Simulation summary

Formula, System, Functional, Remark, Result
gas-phase reaction AlCl2(SMe) → AlCl2 + SMe, -, CCSD(T)//PBE0-D3(BJ), not checked against measurements, bond-breaking enthalpy at 298 K 366.7 kJ/mol
gas-phase reaction GaBr3(PMe3) → GaBr3 + PMe3, -, r²SCAN-D4//PBE0-D3(BJ), this method missed its lab check, bond-breaking enthalpy at 298 K 149.0 kJ/mol
gas-phase reaction SiCl2(AsH3) → SiCl2 + AsH3, -, ωB97M-V//PBE0-D3(BJ), not checked against measurements, bond-breaking enthalpy at 298 K 17.3 kJ/mol; G(products) − G(reactants) at 298 K and 1 bar -21 kJ/mol; G(products) − G(reactants) at 500 K and 1 bar -48 kJ/mol; G(products) − G(reactants) at 700 K and 1 bar -75 kJ/mol
gas-phase reaction NiCl2(cod) → NiCl(cod) + Cl, "cod: 1,5-cyclooctadiene", ωB97M-V//PBE0-D3(BJ), "unsure, as CCSD(T) disagrees; a ground state's spin is unsure", bond-breaking enthalpy at 298 K 265.8 kJ/mol; G(products) − G(reactants) at 298 K and 1 bar 226 kJ/mol; G(products) − G(reactants) at 500 K and 1 bar 199 kJ/mol; G(products) − G(reactants) at 700 K and 1 bar 172 kJ/mol
gas-phase reaction AlCl2(NHiPr) → AlCl2 + NHiPr, -, r²SCAN-D4//PBE0-D3(BJ), not checked against measurements, bond-breaking enthalpy at 298 K 393.7 kJ/mol
gas-phase reaction Nb(vinyl)F4 → NbF4 + vinyl, -, r²SCAN-D4//PBE0-D3(BJ), not checked against measurements, bond-breaking enthalpy at 298 K 264.7 kJ/mol
gas-phase reaction Se(nPr)Cl → SeCl + nPr, -, PBE0-D3(BJ), -, bond-breaking enthalpy at 298 K 253.9 kJ/mol; molar reaction entropy Δ_rS_m at 298 K and 1 bar 170 J/(mol K)
gas-phase reaction Cu(hfac)(C2H4) → Cu(hfac) + C2H4, hfac: hexafluoroacetylacetonato, r²SCAN-D4//PBE0-D3(BJ), this method missed its lab check, bond-breaking enthalpy at 298 K 201.2 kJ/mol
gas-phase reaction BH2(SMe) → BH2 + SMe, -, r²SCAN-D4//PBE0-D3(BJ), not checked against measurements, bond-breaking enthalpy at 298 K 453.1 kJ/mol
gas-phase reaction Sn(NHMe)4 → Sn(NHMe)3 + NHMe, -, CCSD(T)//PBE0-D3(BJ), not checked against measurements, bond-breaking enthalpy at 298 K 273.9 kJ/mol
gas-phase reaction Sc(MeCp)3 → Sc(MeCp)2 + MeCp, -, r²SCAN-D4//PBE0-D3(BJ), not checked against measurements, bond-breaking enthalpy at 298 K 280.4 kJ/mol
gas-phase reaction GaCl3(py) → GaCl3 + pyridine, py: pyridine, ωB97M(2)//PBE0-D3(BJ), this method missed its lab check, bond-breaking enthalpy at 298 K 147.5 kJ/mol
the gas-phase reaction PEt2 → PEt + Et, -, r²SCAN-D4//PBE0-D3(BJ), -, bond-breaking enthalpy at 298 K 256.5 kJ/mol
gas-phase reaction BiMe2(NCO) → BiMe2 + NCO, -, CCSD(T)//PBE0-D3(BJ), not checked against measurements, bond-breaking enthalpy at 298 K 309.9 kJ/mol
gas-phase reaction Zn(OtBu)2 → Zn(OtBu) + OtBu, -, ωB97M-V//PBE0-D3(BJ), not checked against measurements, bond-breaking enthalpy at 298 K 358.1 kJ/mol; G(products) − G(reactants) at 298 K and 1 bar 303 kJ/mol; G(products) − G(reactants) at 500 K and 1 bar 263 kJ/mol; G(products) − G(reactants) at 700 K and 1 bar 223 kJ/mol
gas-phase reaction InMe2(OCH2CF3) → InMe2 + OCH2CF3, -, r²SCAN-D4//PBE0-D3(BJ), not checked against measurements, bond-breaking enthalpy at 298 K 340.3 kJ/mol